Within rev-vdW-DF2, one Sc atom filling a single Si vacancy 0.6 Å beneath the Co/Si-terminated (100) facet of CoSi (remark: this method missed its lab check on pure metals; the clean slab may be magnetic) is found to have a substitutional energy of Sc at the Si site (μ_Sc and μ_Si from the pure solids) of -0.10 eV.

Within RPBE on rescaled rev-vdW-DF2 geometries, the Ga_Si defect 5.1 Å beneath the Si/Ti-terminated (0001) surface of Ti5Si3 (remark: the same calculation in rev-vdW-DF2 missed its lab check on pure metals) is found to have a substitutional impurity formation energy (μ_Ga set by gaseous GaH3 minus 3/2 H2, μ_Si by bulk solid Si) of -0.28 eV.

Within r2SCAN, Ta-site V in amorphous Ta50N32O18 (mean value over the sites sampled) (remark: not checked against measurements; a learned potential made the glass) is found to have a substitution energy with bulk V and bulk Ta as reference states of -0.41 eV.

Sc in place of one Ta atom 4.2 Å below the Si-terminated TaSi2(10-12) surface was studied in RPBE on rescaled rev-vdW-DF2 geometries (remark: the same calculation in rev-vdW-DF2 missed its lab check on pure metals), where its substitutional energy of Sc at the Ta site (μ_Sc and μ_Ta from the pure solids) equals 0.53 eV.

Within RPBE on r2SCAN geometries, Y_Cu substitutional defect in amorphous Cu50Ta50 (mean value over the sites sampled) (remark: not checked against measurements; a learned potential made the glass; only 2 sites gave a value) is found to have a substitution energy with bulk Y and bulk Cu as reference states of 1.42 eV.

Zn on Ru's site in amorphous Ru72B28 (mean over sites) was studied in RPBE on r2SCAN geometries (remark: not checked against measurements; a learned potential made the glass), where its substitution energy with bulk Zn and bulk Ru as reference states equals 0.05 eV.

substitutional Zn at the Mo site 4.6 Å below the Mo/Si-terminated (110) surface of tetragonal MoSi2 was studied in RPBE on rescaled rev-vdW-DF2 geometries (remark: the same calculation in rev-vdW-DF2 missed its lab check on pure metals), where its substitutional energy of Zn at the Mo site (μ_Zn and μ_Mo from the pure solids) equals 3.67 eV.

Within PBEsol on r2SCAN geometries, Si on Ta's site in amorphous Ta39Al14N47 (mean over sites) (remark: not checked against measurements; a learned potential made the glass) is found to have a substitution energy with bulk Si and bulk Ta as reference states of 1.87 eV.

Within BEEF-vdW on rescaled rev-vdW-DF2 geometries, Ir in place of one Ti atom 1.3 Å below the Al-terminated Al3Ti(110) surface (remark: the same calculation in rev-vdW-DF2 missed its lab check on pure metals) is found to have a substitutional energy of Ir at the Ti site (μ_Ir and μ_Ti from the pure solids) of -0.34 eV and a segregation energy relative to the equivalent site 4.0 Å below the surface (negative if this site is favored) of 0.00 eV.

Ag substituted for one N atom 2.1 Å below the TiN(100) surface was studied in RPBE on rescaled rev-vdW-DF2 geometries (remark: the same calculation in rev-vdW-DF2 missed its lab check on pure metals), where its energy to substitute Ag for N, with Ag from Ag(s) and N released as gaseous NH3 minus 3/2 H2 equals 7.35 eV and its segregation energy relative to the equivalent site 4.3 Å below the surface (negative if this site is favored) equals -0.05 eV.

Within BEEF-vdW on rescaled rev-vdW-DF2 geometries, Ag in place of one Ru atom in the top plane of the Al/Ru-terminated RuAl(110) surface (remark: the same calculation in rev-vdW-DF2 missed its lab check on pure metals) is found to have a substitutional energy of Ag at the Ru site (μ_Ag and μ_Ru from the pure solids) of -0.26 eV and a segregation energy relative to the equivalent site 4.2 Å below the surface (negative if this site is favored) of -1.11 eV.

Within RPBE on rescaled rev-vdW-DF2 geometries, a single Mg impurity on a subsurface Ni site 5.2 Å deep in ferromagnetic Ni(100) (remark: the same calculation in rev-vdW-DF2 missed its lab check on pure metals) is found to have a formation energy of substitutional Mg on the Ni site, referenced to solid Mg and ferromagnetic solid Ni of -0.14 eV.